BaLa3Zn2 in P4mm / PET-OMat-S (machine-learned potential) / shear modulus (VRH average) 14.98 GPa / E_VRH 37.37 GPa / elastic stiffness c11 43.15 GPa / elastic stiffness c12 20.51 GPa / elastic stiffness c13 16.38 GPa / elastic stiffness c33 32.32 GPa
InSnBr3 in C2/m, monoclinic / BEEF-vdW / calculated VBM–CBM gap 2.1 eV
CaLi2In in Fm-3m, cubic, same cell size and shape as CaAu2In / HSE06 / density of electronic states g(E) within roughly 0.2 eV on either side of the Fermi level 0.533 states/eV per atom / average vF 5.046 10⁵ m/s
ScGaN2 in Pmn21, orthorhombic, same cell size and shape as ScInN2 / HSE06 / calculated lowest direct band-gap energy E_dir 2.980 eV
V3Zn6Al2Ga in C2/m, monoclinic / SOGGA11 / density of electronic states g(E) within roughly 0.4 eV on either side of the Fermi level 0.466 states/eV per atom
Zr3CN in R32 / r2SCAN / lattice parameter a 5.700 Å / c-axis length 15.94 Å / D_calc 6.655 g/cm3 / average nearest-neighbour interatomic distance 2.292 Å
ε-Ti2N, -1.5% [110] uniaxial strain / r2SCAN / lowest optical-branch frequency at the BZ center (negative for an imaginary mode) 78.89 1/cm
Cd2Be2S3Se in R3m, rhombohedral, -1.5% [1-100] uniaxial strain / SOGGA11 / calculated lowest direct band-gap energy E_dir 1.719 eV
Cu2GaAlSe4 in I-42m, tetragonal / r2SCAN / lowest optical-branch frequency at the BZ center (negative for an imaginary mode) 70.14 1/cm
YPt3P in P4mm, -3% biaxial strain in the (001) plane / HSE06 / calculated VBM–CBM gap 0.0 eV
HfRhNiCu in Pmmm, orthorhombic / LDA / formation energy from the elements -0.6 eV per atom
CoSnCl5F in P1, triclinic, under 0.5 GPa / PBEsol+U / magnetic moment per atom 0.4 μ_B/atom
MgHgGe2As3P in P1 / r2SCAN+rVV10 (remark: doubtful: it includes the strain energy of another functional's geometry) / formation energy from the elements -0.2 eV per atom
NbTiSi in I4/mmm / r2SCAN (remark: without LO-TO splitting) / ω_max(Γ) 401 1/cm
Mo4CuAl3 in P3m1 / HISS+SOC / density of electronic states g(E) within roughly 0.2 eV on either side of the Fermi level 0.500 states/eV per atom
LaScPt2Zn in I-4m2, tetragonal, same cell size and shape as SrScPt2Zn / HSE06 / density of electronic states g(E) within roughly 0.2 eV on either side of the Fermi level 0.572 states/eV per atom
LiAgAl2Te4 in I-4, tetragonal / r2SCAN (remark: without LO-TO splitting) / ω_max(Γ) 327 1/cm
YInSc2Al2N6 in Cm, monoclinic / HSE06 / D_calc 5.405 g/cm3 / average nearest-neighbour interatomic distance 2.130 Å / lattice parameter a 10.42 Å / b 3.161 Å / c-axis length 8.900 Å / lattice angle β of the conventional cell 115.2 degrees
AsCl2Br in P1, triclinic, under 8 GPa / HSE06+D3 / lattice parameter a 3.613 Å / b 5.096 Å / c-axis length 5.789 Å / D_calc 4.146 g/cm3 / average nearest-neighbour interatomic distance 2.239 Å / shortest As–X distance (X in the first shell) 2.202 Å
SrCaSe4 in C2, monoclinic / AM05 / volume 27 Å^3/atom
Sc2HfN3 in P-3m1 / r2SCAN / bulk resistivity at room temperature 13 μΩ-cm
MgHgZnCdTe4 in Cm, -3% biaxial strain in the (010) plane / r2SCAN (remark: without LO-TO splitting) / ω_max(Γ) 259 1/cm
RuAlCl6 in R-3m, +1% uniaxial strain along [0001] / sX-LDA (remark: not the ground state) / magnetic moment per atom 0.0 μ_B/atom
Si2Ge3C in Imm2, orthorhombic, -0.5% (001) biaxial strain / HSE06 / lowest optical-branch frequency at the BZ center (negative for an imaginary mode) 103.9 1/cm